Q: What does GGA-PBE give for SnGe3 (I-42d)?
A: The formation enthalpy is 0.0 eV atom⁻¹.

Task: estimate the PBE+D3 result for orthorhombic ordered Mg₀.₅Zn₀.₅O (Cmmm, orthorhombic).
Answer: formation enthalpy -2.0 eV atom⁻¹

Task: estimate the SevenNet-l3i5 (machine-learned potential) result for MoFeP2 (P-3m1).
Answer: formation enthalpy -0.6 eV atom⁻¹

As measured, CdSe (α, P63mc) has a formation enthalpy of -0.74157 eV/atom (298 K).
Task: estimate the GGA-PBE result for hexagonal cadmium selenide (P6₃/mmc, hexagonal).
Answer: formation enthalpy -0.5 eV atom⁻¹

Q: What does PBE+D3(BJ) give for monoclinic SnCO₄ (Cc, monoclinic) (remark: doubtful: it includes the strain energy of another functional's geometry)?
A: The formation enthalpy is -1.2 eV atom⁻¹.

Q: What does MS2 give for orthorhombic Al₃Ga₂P₄As (Imm2, orthorhombic)?
A: The formation enthalpy is -0.6 eV atom⁻¹.

Q: What does MACE-MPA-0 (machine-learned potential) give for rhombohedral yttrium aluminum oxide (Y₃AlO₆) (R3̄, rhombohedral)?
A: The formation enthalpy is -3.4 eV atom⁻¹.

Task: estimate the RPBE result for antiperovskite Sc3InC (Pm-3m).
Answer: formation enthalpy -0.7 eV atom⁻¹